Computed values

Formula, Space group, System, Method, Remark, Result
monoclinic Cl4Cs2InTl, P2/m, at the lattice parameters of Cs2TlInBr4, DD-r2SCANH, -, calculated smallest direct gap 5.684 eV
Hf4S5Te3, Pm, -0.8% uniaxial strain along [100], rVV10, without LO-TO splitting, highest zone-center phonon frequency 301 cm-1
tetragonal AgAuSn2, P4/mmm, -, r²SCAN, -, density of states within about 0.2 eV of the Fermi level 0.405 states/eV per atom
TiPtSi, F-43m, -, DD-RSH-CAM, -, calculated band gap 1.51 eV
K2HSI, P21/m, -, vdW-DF3-opt1, -, formation energy -1.25 eV/atom
orthorhombic Pd5Ta, Cmmm, "(010) biaxial strain, ε = +0.8%", MACE-MPA-0 (machine-learned potential), -, volume 15.7 Å³/atom
Ni5GeSn, P4/mmm, -, r²SCAN, -, resistivity from phonons at 300 K (in the basal plane) 25.62 μΩ cm; resistivity from phonons at 300 K (along c) 20.51 μΩ cm; electron-phonon coupling constant λ 0.167; electrons' mean free path at 300 K 9.312 nm
tetragonal Ag3AuSc2, P4mm, -, PET-OMat-S (machine-learned potential), -, bulk modulus 93 GPa
tetragonal O6PbSnTi2, I4mm, -, PBEsol, -, mean electronic relative permittivity 6.925; lattice thermal conductivity along the c axis at 300 K 2.084 W/(m K); long-wavelength refractive index (mean over directions) 2.632
hexagonal At2HY, P63/mmc, -, HSE06+D3, -, lattice constant a 4.039 Å; lattice constant c 16.21 Å; density 7.393 g/cm³; mean distance to the nearest neighbour 2.765 Å
Ga2AlP2As, Cm, -0.8% uniaxial strain along [100], PBEsol, without LO-TO splitting, highest zone-center phonon frequency 434 cm-1
trigonal Ge2SnV3, P3m1, -, r²SCAN, doubtful, volume 19.8 Å³/atom